DFT results

Within r²SCAN, Nb2Cs2TeSSe4 (P1) is found to have a lowest zone-center optical phonon frequency (negative if imaginary) of 31.41 cm-1.

Within GGA-PBEsol, Ag3Al5 (P-6m2) is found to have a G_VRH of 37.55 GPa, an isotropic Young's modulus in the Voigt–Reuss–Hill (VRH) scheme of 99.73 GPa, an elastic modulus C11 of 165.1 GPa, an elastic modulus C12 of 61.57 GPa, an elastic modulus C13 of 65.96 GPa and an elastic modulus C33 of 152.1 GPa.

Hf2SrBaO6 (R3) (at 10 GPa) was studied in r²SCAN, where its lowest zone-center optical phonon frequency (negative if imaginary) equals 120.5 cm-1, its one-third of the trace of the high-frequency dielectric tensor equals 3.837, its mean long-wavelength refractive index equals 1.959 and its birefringence n_∥ − n_⊥ relative to the optic axis equals -0.076.

Within MACE-MPA-0 (machine-learned potential), Cu2ScLuO2Se2 (P4mm) is found to have an elastic modulus C11 of 138.5 GPa, an elastic modulus C12 of 28.53 GPa, an elastic modulus C13 of 33.43 GPa, an elastic modulus C33 of 68.02 GPa and an elastic modulus C44 of -43.50 GPa.

Zn2CdMg2Se5 (Imm2) was studied in PET-OMat-S (machine-learned potential), where its G_VRH equals 19.49 GPa, its isotropic Young's modulus in the Voigt–Reuss–Hill (VRH) scheme equals 51.56 GPa, its Voigt-Reuss-Hill Poisson ratio ν_VRH equals 0.323, its polycrystalline longitudinal sound velocity equals 4.133 km/s, its shear sound speed (polycrystalline) equals 2.114 km/s and its Debye temperature (elastic) equals 237.6 K.

Sr2Zn4AlGaGe2 (Amm2) was studied in HSEsol, where its V/N equals 19.8 Å^3/atom.

Zn3PbSe3Te (Pmm2) was studied in DFT-LDA, where its m_e* equals 0.25 mₑ.

Within mBEEF, In2YLaS6 (Pmn2_1) is found to have a m_e* of 0.88 mₑ.